First-principles data

formula & space group & system & method & remark & CBM effective mass [m_0] \\
\hline
NaAlS2 & I-4m2 & - & DFT-r2SCAN & doubtful & 0.29 \\
P2Se5 & Fdd2 & - & optB88-vdW & - & 0.83 \\
SrHgF4 & P4/nmm & 2 + 2 superlattice & HLE17 & - & 0.77 \\
In3Ga2P2As3 & R3m & - & DFT-r2SCAN & - & 0.04 \\
CsLi2N & P1 & - & DFT-r2SCAN & - & 0.29 \\
AlB4P3As2 & R3m & - & revTPSS & doubtful: the gap is so narrow that the bands may be inverted & 0.33 \\
InGaB2N4 & Amm2 & - & DFT-r2SCAN & - & 0.27 \\
Cu6SnWSe7S & R3m & - & DFT-r2SCAN & - & 0.12 \\